Simulation summary

- Be8Cd8Sn16BiP31(11-1) slab (P1): r2SCAN meta-GGA (remark: may be polar) γ_surf 0.8 J m⁻²
- Pd3Se (Cmcm), (112) surface: the study of adsorption in HSE06 (starting from r2SCAN's structures) hybrid-DFT (HSE06) adsorption energy for *C 2.979 eV, E_ads of CH3 (HSE06) 1.17 eV, atomic carbon adsorption energy minus CH3 adsorption energy with the HSE06 hybrid functional 1.81 eV
- SrNH (Pnma): r2SCAN meta-GGA volumetric mass density 4.10 g/cm3, energy above the lowest-energy combination of other phases -120 meV atom⁻¹, cohesive energy (E_coh) 3.79 eV/atom
- AgRuF7(100) slab (P2_1/c): the study of adsorption in HSE06+D4 (starting from r2SCAN+rVV10's structures) ΔE_ads(CO) at the HSE06-D4 level -0.20 eV
- Tl3V5O14 (P31m): HSE06 hybrid DFT computed minimum vertical gap between the valence and conduction bands 2.94 eV
- Cu4Zn3Ga2 (P4/mmm): r2SCAN meta-GGA volumetric mass density 8.12 g/cm3, energy above the lowest-energy combination of other phases 24 meV atom⁻¹, cohesive energy (E_coh) 2.95 eV/atom, DOS at EF 0.23 per eV per atom
- GaAl3O6 (R-3), interstitial S: r2SCAN meta-GGA (remark: with one O atom pushed out of its site) Eb of one added S atom -8.12 eV, relaxation volume Ω_rel of an interstitial sulfur atom 22.2 Å³
- Fe2Ni5Ga(112) slab (P4/mmm): r2SCAN meta-GGA vacuum work function 4.9 eV
- C1b MnCoSb: r2SCAN meta-GGA atomic volume 17 Å³/atom
- Co2SbO6(10-12) slab (P-31m): r2SCAN+rVV10 γ_surf 1.7 J m⁻²
- Hg15Cd16CoO16Se16 (P1): r2SCAN meta-GGA (remark: the magnetic order is undecided) maximum on-site magnetic moment 2.26 μB, μ_0M_s 0.03 T, energy advantage of parallel spin alignment over the best alternative arrangement -1 meV per magnetic atom
- Bi7FeGa16S32 (I4): r2SCANh atomic volume 24 Å³/atom
- Y7Cu3Te12 (P1): r2SCAN+rVV10 B0 41 GPa
- Ca3Ag3Ga8 (Immm), (123) surface: r2SCAN meta-GGA γ_surf 0.9 J m⁻²
- Mg6GaGe2 (P-62m), (21-31) surface: r2SCAN meta-GGA γ_surf 0.8 J m⁻²
- Ti2MoPd (P4/mmm), (110) surface: r2SCAN+rVV10 vacuum work function 4.4 eV